Computed values

1. HfO2 in Pca21, Ti on Hf's site next to a vacancy of Hf: HSE06 (remark: the host may rearrange around Ti_Hf–v_Hf(0); Ti_Hf–v_Hf can rearrange into a lower defect) metastable transition level above valence band (+1/0) 0.26 eV, metastable transition level below conduction band (+1/0) 5.82 eV